{"compound": "ScNi2In", "space_group": "P6_3/mmc", "method": "DFT (r2SCAN)", "N(E_F) [per eV per atom]": 0.77}